Computed values

[harmonic transition-state theory on rev-vdW-DF2] SiCl3* → SiCl2* + Cl* on the Si-terminated CoSi2(111) surface (remark: this method missed its lab check on barriers): log10 k_fwd (s⁻¹) at 200 °C = 9.0, log10 k_fwd (s⁻¹) at 300 °C = 9.6, log10 k_fwd (s⁻¹) at 400 °C = 10.1, log10 of the reverse reaction rate per site in s⁻¹ at unit coverages and 300 °C = 10.2
[harmonic transition-state theory on optB88-vdW//rev-vdW-DF2] CCCHCCHO* → CCCHCCO* + H* on Cu(111) (remark: the same calculation in rev-vdW-DF2 missed its lab check on barriers): log10 k_fwd (s⁻¹) at 200 °C = 3.0, log10 k_fwd (s⁻¹) at 300 °C = 4.9, log10 k_fwd (s⁻¹) at 400 °C = 6.3, log10 of the reverse reaction rate per site in s⁻¹ at unit coverages and 300 °C = 8.1
[harmonic transition-state theory on r2SCAN+rVV10//rev-vdW-DF2] Ru(PF3)* ⟶ Ru* + PF3* dissociation on the Al-terminated (100) facet of RuAl (remark: the same calculation in rev-vdW-DF2 missed its lab check on barriers): log10 k_fwd (s⁻¹) at 200 °C = -4.3, log10 k_fwd (s⁻¹) at 300 °C = -1.2, log10 k_fwd (s⁻¹) at 400 °C = 1.0
[harmonic transition-state theory on r2SCAN+rVV10//rev-vdW-DF2] the reaction C6H6* → cyclo[CCHCHCHCHCH]* + H* on Ru(10-15) (remark: the same calculation in rev-vdW-DF2 missed its lab check on barriers): log10 k_fwd (s⁻¹) at 200 °C = 10.5, log10 k_fwd (s⁻¹) at 300 °C = 10.9, log10 k_fwd (s⁻¹) at 400 °C = 11.1, log10 of the reverse reaction rate per site in s⁻¹ at unit coverages and 300 °C = 6.5, log10 of the reactive sticking coefficient at 300 °C = 0.0
[harmonic transition-state theory on RPBE//rev-vdW-DF2] the reaction MoO(OH)Cl2* → MoOCl2* + OH* on Mo(110) (remark: the saddle has no imaginary mode on a rigid slab; further bonds break past the saddle): log10 k_fwd (s⁻¹) at 200 °C = 10.4, log10 k_fwd (s⁻¹) at 300 °C = 10.8, log10 k_fwd (s⁻¹) at 400 °C = 11.2, log10 of the reverse reaction rate per site in s⁻¹ at unit coverages and 300 °C = 6.5
[harmonic transition-state theory on RPBE//rev-vdW-DF2] the reaction Rh(acac)(CO)2* + O* → Rh(CH3C(O)CHC(CH2)O)(CO)2* + OH* on Rh(111) precovered with 5.1 O per nm², 1.57 nm² cell, acac: acetylacetonate (remark: may be too fast, as any rise to the separated fragments isn't counted): log10 of the forward reaction rate per site in s⁻¹ at unit coverages and 200 °C = 0.4, log10 of the forward reaction rate per site in s⁻¹ at unit coverages and 300 °C = 2.4, log10 of the forward reaction rate per site in s⁻¹ at unit coverages and 400 °C = 3.9
[harmonic transition-state theory on r2SCAN+rVV10//rev-vdW-DF2] reaction Ni(acac)* + O* → Ni(CH3C(O)CHC(CH2)O)* + OH* on Ni(111), acac: acetylacetonate (remark: the same calculation in rev-vdW-DF2 missed its lab check on barriers; the barrier may be too low, as DFT didn't follow the whole path): log10 of the forward reaction rate per site in s⁻¹ at unit coverages and 200 °C = 6.4, log10 of the forward reaction rate per site in s⁻¹ at unit coverages and 300 °C = 7.3, log10 of the forward reaction rate per site in s⁻¹ at unit coverages and 400 °C = 8.0, log10 of the reverse reaction rate per site in s⁻¹ at unit coverages and 300 °C = 4.5
[harmonic transition-state theory on RPBE//rev-vdW-DF2] surface decomposition of (CH3)3CNH* to (CH3)3CN* + H* on the Si termination of tetragonal-phase MoSi2(112): log10 k_fwd (s⁻¹) at 200 °C = -5.7, log10 k_fwd (s⁻¹) at 300 °C = -2.5, log10 k_fwd (s⁻¹) at 400 °C = -0.3, log10 of the reverse reaction rate per site in s⁻¹ at unit coverages and 300 °C = -0.3
[harmonic transition-state theory on optB88-vdW//rev-vdW-DF2] surface reaction SiFI2_ads → SiFI_ads + I_ads on CoSi(100), Co/Si termination (remark: the same calculation in rev-vdW-DF2 missed its lab check on barriers): log10 k_fwd (s⁻¹) at 200 °C = 10.1, log10 k_fwd (s⁻¹) at 300 °C = 10.6, log10 k_fwd (s⁻¹) at 400 °C = 10.9, log10 of the reverse reaction rate per site in s⁻¹ at unit coverages and 300 °C = 11.6
[harmonic transition-state theory on RPBE//rev-vdW-DF2] dissociation step *CCCC → *CCC + *C on the (110) facet of IrAl terminated by both Al and Ir: log10 k_fwd (s⁻¹) at 200 °C = -11.9, log10 k_fwd (s⁻¹) at 300 °C = -7.5, log10 k_fwd (s⁻¹) at 400 °C = -4.4, log10 of the reverse reaction rate per site in s⁻¹ at unit coverages and 300 °C = -0.2
[harmonic transition-state theory on r2SCAN+rVV10//rev-vdW-DF2] the reaction CH3* → CH2* + H* on Al/Ni-terminated NiAl(110) precovered with 8.5 CH3 per nm², 0.94 nm² cell (remark: the same calculation in rev-vdW-DF2 missed its lab check on clean surfaces' barriers; the layer rearranges into a higher form than its reference, and a lower one may exist): log10 k_fwd (s⁻¹) at 200 °C = 5.3, log10 k_fwd (s⁻¹) at 300 °C = 6.7, log10 k_fwd (s⁻¹) at 400 °C = 7.7, log10 of the reverse reaction rate per site in s⁻¹ at unit coverages and 300 °C = 8.4
[harmonic transition-state theory on rev-vdW-DF2] CH3NH2* dissociation to CH2NH2* and H* on C54-phase TiSi2(131) with mixed Si/Ti termination (indexed with a < b < c) (remark: this method missed its lab check on barriers): log10 k_fwd (s⁻¹) at 200 °C = 3.1, log10 k_fwd (s⁻¹) at 300 °C = 4.6, log10 k_fwd (s⁻¹) at 400 °C = 5.6, log10 of the reverse reaction rate per site in s⁻¹ at unit coverages and 300 °C = 8.0, log10 of the reactive sticking coefficient at 300 °C = 0.0
[harmonic transition-state theory on optB88-vdW//rev-vdW-DF2] decomposition of adsorbed Rh(C2H5)F2 to adsorbed RhF2 and adsorbed C2H5 on Al/Rh-terminated RhAl(110) (remark: the same calculation in rev-vdW-DF2 missed its lab check on barriers): log10 k_fwd (s⁻¹) at 200 °C = 0.3, log10 k_fwd (s⁻¹) at 300 °C = 2.4, log10 k_fwd (s⁻¹) at 400 °C = 3.8, log10 of the reverse reaction rate per site in s⁻¹ at unit coverages and 300 °C = 5.8
[harmonic transition-state theory on r2SCAN+rVV10//rev-vdW-DF2] WI2* → WI* + I* on W(110) (remark: the same calculation in rev-vdW-DF2 missed its lab check on barriers; a bond is so stretched that an adsorbate may be little more than its pieces; the path may not begin at the reactant's pose): log10 k_fwd (s⁻¹) at 200 °C = 7.9, log10 k_fwd (s⁻¹) at 300 °C = 8.7, log10 k_fwd (s⁻¹) at 400 °C = 9.2
[harmonic transition-state theory on r2SCAN+rVV10//rev-vdW-DF2] reaction Si2* → 2 Si* on Ni/Si-terminated NiSi(111) (remark: the same calculation in rev-vdW-DF2 missed its lab check on barriers; an adsorbate's atoms are at most weakly bonded to each other; the barrier may be far too high, as the path may not begin at the reactant's lowest pose): log10 k_fwd (s⁻¹) at 200 °C = 4.8, log10 k_fwd (s⁻¹) at 300 °C = 6.1, log10 k_fwd (s⁻¹) at 400 °C = 7.1
[harmonic transition-state theory on optB88-vdW//rev-vdW-DF2] H* + Ta(C2H5)Cl4* → C2H6* + TaCl4* on Al-terminated Al3Ta(110) (remark: the same calculation in rev-vdW-DF2 missed its lab check on barriers; a lower minimum lies just before the saddle): log10 of the forward reaction rate per site in s⁻¹ at unit coverages and 200 °C = 9.2, log10 of the forward reaction rate per site in s⁻¹ at unit coverages and 300 °C = 9.9, log10 of the forward reaction rate per site in s⁻¹ at unit coverages and 400 °C = 10.3
[harmonic transition-state theory on optB88-vdW//rev-vdW-DF2] bond cleavage in TaF4* yielding TaF3* + F* on ε-TaN(10-11) terminated by N atoms (remark: the same calculation in rev-vdW-DF2 missed its lab check on barriers): log10 k_fwd (s⁻¹) at 200 °C = 8.5, log10 k_fwd (s⁻¹) at 300 °C = 9.4, log10 k_fwd (s⁻¹) at 400 °C = 10.0, log10 of the reverse reaction rate per site in s⁻¹ at unit coverages and 300 °C = 3.9
[harmonic transition-state theory on optB88-vdW//rev-vdW-DF2] Al(CH3CH(CH2)CH3)Cl* decomposition to Al(CH3CH(CH2)CH3)* + Cl* on the aluminum-terminated (110) surface of Al3Ti (remark: the same calculation in rev-vdW-DF2 missed its lab check on barriers): log10 k_fwd (s⁻¹) at 200 °C = 10.3, log10 k_fwd (s⁻¹) at 300 °C = 10.7, log10 k_fwd (s⁻¹) at 400 °C = 11.0, log10 of the reverse reaction rate per site in s⁻¹ at unit coverages and 300 °C = 12.9
[harmonic transition-state theory on RPBE//rev-vdW-DF2] the reaction Cu(dmap)2* → Cu(dmap)* + dmap* on Al-terminated θ-CuAl2(001) precovered with 15.9 Al per nm², 1.83 nm² cell, dmap: 1-dimethylamino-2-propoxide (remark: an adsorbed state may be short-lived; the surface itself rearranges; may be too fast, as any rise to the separated fragments isn't counted): log10 k_fwd (s⁻¹) at 200 °C = 8.0, log10 k_fwd (s⁻¹) at 300 °C = 8.6, log10 k_fwd (s⁻¹) at 400 °C = 9.0
[harmonic transition-state theory on r2SCAN+rVV10//rev-vdW-DF2] reaction Hacac* → acac* + H* on Al/Co-terminated CoAl(110), Hacac: acetylacetone (enol), acac: acetylacetonate (remark: the same calculation in rev-vdW-DF2 missed its lab check on barriers; the slab's lower magnetic state isn't used): log10 k_fwd (s⁻¹) at 200 °C = 11.8, log10 k_fwd (s⁻¹) at 300 °C = 12.0, log10 k_fwd (s⁻¹) at 400 °C = 12.2, log10 of the reverse reaction rate per site in s⁻¹ at unit coverages and 300 °C = 0.6, log10 of the reactive sticking coefficient at 300 °C = 0.0
[harmonic transition-state theory on rev-vdW-DF2] fragmentation of surface-bound SiClN(C(CH3)(NCH3))(CH3) into SiCl and N,N'-dimethylacetamidinate (Me-amd) adsorbates on δ-Ni2Si(100) with nickel termination (lattice constants b < a < c), Me-amd: N,N'-dimethylacetamidinate (remark: this method missed its lab check on barriers): log10 k_fwd (s⁻¹) at 200 °C = 5.9, log10 k_fwd (s⁻¹) at 300 °C = 7.1, log10 k_fwd (s⁻¹) at 400 °C = 7.8, log10 of the reverse reaction rate per site in s⁻¹ at unit coverages and 300 °C = 9.6
[harmonic transition-state theory on optB88-vdW//rev-vdW-DF2] splitting of an adsorbed CHCCHC molecule into 2 CHC adspecies on Ir(211) (remark: the same calculation in rev-vdW-DF2 missed its lab check on barriers): log10 k_fwd (s⁻¹) at 200 °C = -0.6, log10 k_fwd (s⁻¹) at 300 °C = 1.9, log10 k_fwd (s⁻¹) at 400 °C = 3.7, log10 of the reverse reaction rate per site in s⁻¹ at unit coverages and 300 °C = -6.6
[harmonic transition-state theory on optB88-vdW//rev-vdW-DF2] the reaction Ni(dmap)* → Ni(CH3N(CH3)CHCH(CH3)O)* + H* on Si-terminated NiSi2(111), dmap: 1-dimethylamino-2-propoxide (remark: the same calculation in rev-vdW-DF2 missed its lab check on barriers; the barrier may be too low, as DFT didn't follow the whole path): log10 k_fwd (s⁻¹) at 200 °C = -5.0, log10 k_fwd (s⁻¹) at 300 °C = -1.7, log10 k_fwd (s⁻¹) at 400 °C = 0.6, log10 of the reverse reaction rate per site in s⁻¹ at unit coverages and 300 °C = 1.6
[harmonic transition-state theory on r2SCAN+rVV10//rev-vdW-DF2] decomposition of *CNH2 to *NH2 and *C over PtSi(011) with Si termination (axis convention b < a < c) (remark: the same calculation in rev-vdW-DF2 missed its lab check on barriers; the surface itself rearranges; a much lower path may exist): log10 k_fwd (s⁻¹) at 200 °C = -6.0, log10 k_fwd (s⁻¹) at 300 °C = -2.8, log10 k_fwd (s⁻¹) at 400 °C = -0.5, log10 of the reverse reaction rate per site in s⁻¹ at unit coverages and 300 °C = -3.6